Calculated properties

Crystal & Space group & System & Theory & Remark & Result & experiment \\
\hline
RbYIn2Cl6 & R3 & neutral Va_Cl (site 2 of 2), 30-atom host supercell & HSE06 & - & calculated maximum gap around the Fermi energy 2.646 eV; calculated energy gap between occupied and unoccupied states 1.171 eV; net spin magnetization integrated over the cell 1 μB; highest spin magnetic moment among all atomic sites 0.207 μB & - \\
Bi2O2S (1 0 0) & Pnnm & d_slab = 5.7 Å & r2SCAN & - & E_surf 0.58 J m-2 & - \\
Hf2Ru6C & Fm-3m & - & HISS & - & calculated E_g 0.00 eV & - \\
ordered Hf0.75Ti0.25S2 & R-3m & - & MACE-MPA-0 (machine-learned potential) & - & Hill-averaged shear modulus G_H 29.62 GPa; VRH-averaged elastic modulus E 74.23 GPa; highest zone-center phonon frequency of the computed cell 333.4 cm-1; energy relative to the composition-weighted average of TiS2 and HfS2 in their Fd-3m forms 4.186 meV per atom; Poisson's ratio (Voigt–Reuss–Hill average) 0.253; v_L (polycrystal) 4.170 km s⁻¹ & - \\
Nb3V2C2N3 & P3m1 & Ta_Nb (site 1 of 3), substituted fraction x = 1/12 & r2SCAN & - & energy of substitution -0.06 eV & - \\
rhombohedral Al4C3 & R-3m & Sb_C (5-fold site), substituted fraction x = 1/27 & r2SCAN+rVV10 & - & calculated maximum gap around the Fermi energy 1.047 eV; calculated energy gap between occupied and unoccupied states 0.000 eV & undoped Al4C3 (R-3m): band gap 2.0 eV (approximate value) \\
ordered W0.625Mo0.375 (1 1 0) & P4/mmm & d_slab = 11.1 Å & HSE12s & doubtful & electronic DOS in a window of about ±0.2 eV centered on the Fermi energy 0.593 states/eV per atom & - \\
Ca2Mg2Cu (11-20) & R-3m & d_slab = 10.4 Å & HISS & - & electronic DOS in a window of about ±0.2 eV centered on the Fermi energy 0.587 states/eV per atom & - \\
Sc6GeSe2S3 (0 1 0) & C2/m & d_slab = 5.6 Å & HSEsol & - & WF 2.87 eV & - \\
Fr2PoCl4Br2 & I4/mmm & - & r2SCAN & - & directional harmonic mean hole mass ⟨1/m_h*⟩⁻¹ 1.889 m_0 & - \\
Fe6B2Si & Immm & neutral Va_Fe (3-fold site), 36-atom host supercell & PBEsol & - & average outward relaxation of the first-neighbor shell around the defect -0.042 Å; largest displacement magnitude among host-lattice atoms 0.136 Å & - \\
La4PS3 & I4/mmm & - & LDA & doubtful: it includes the strain energy of another functional's geometry & ΔE_f -2.16 eV per atom & - \\
MnGa2S2Se2 & P1 & - & PBE0 & - & calculated maximum gap around the Fermi energy 3.478 eV; calculated energy gap between occupied and unoccupied states 3.478 eV; highest spin magnetic moment among all atomic sites 4.488 μB & - \\
BaIn6AlGa & P4mm & - & HSE06 & - & ΔE_f -0.15 eV per atom & - \\
LaRuFeP2 & I-4m2 & - & HSE06 & - & calculated E_g 0.00 eV & - \\
Al2Se3 & Imm2 & (110) surface, 10.9 Å film & PBEsol & - & E_vac − E_VBM 6.22 eV & - \\